r2SCAN+rVV10 predicts that the (141) surface of Pb8Bi9Te9 (Imm2) (remark: perhaps lowered by a distortion) has a surface energy γ of 0.39 J/m2.
r2SCAN+U+rVV10 gives the Co5K3O10(001) surface (C2221) a surface energy γ of 0.79 J/m2.
r2SCAN meta-GGA predicts that the Pt2Zn(113) surface (P2/m) has a surface energy γ of 1.53 J/m2.
r2SCAN meta-GGA gives the (01-13) surface of Tb4Zr2N5 (P3m1) a surface energy γ of 1.28 J/m2.
r2SCAN meta-GGA predicts that the Co4Fe5Si(100) surface (Cmmm) has a surface energy γ of 2.53 J/m2.
r2SCAN meta-GGA predicts that a (110)-oriented surface of Ag2O (argentous oxide) (Ibam) has a surface energy γ of 0.56 J/m2.
r2SCAN+rVV10 predicts that the Cs8I6Pd(104) surface (P4/mmm) (remark: may be polar) has a surface energy γ of 0.24 J/m2.
r2SCAN meta-GGA gives the Se8Ta6Tl(11-20) surface (P-6) a surface energy γ of 0.76 J/m2.
r2SCAN+rVV10 predicts that the CGe3Nb5(10-12) surface (P63/mcm) has a surface energy γ of 2.48 J/m2.
r2SCAN meta-GGA predicts that the CdHgNb2O7(001) surface (Ima2) (remark: may be polar) has a surface energy γ of 1.17 J/m2.
r2SCAN meta-GGA predicts that the Au7Cd(114) surface (I4/mmm) has a surface energy γ of 0.85 J/m2.
r2SCAN+rVV10 gives the (100) surface of TiVO4 (Pmma) a surface energy γ of 0.78 J/m2.
r2SCAN+U+rVV10 gives the AlNaNi2O6(011) surface (Pnma) (ISPIN = 1) (remark: may be polar) a surface energy γ of 1.94 J/m2.
r2SCAN+U gives the CaFeMoO24P6Sb2(0001) surface (R3) a surface energy γ of 0.90 J/m2.
r2SCAN meta-GGA gives the HfSZr2(121) surface (P42/n) a surface energy γ of 1.61 J/m2.
r2SCAN meta-GGA predicts that the AlHfNi(0001) surface (P-62m) (ISPIN = 1) has a surface energy γ of 2.29 J/m2.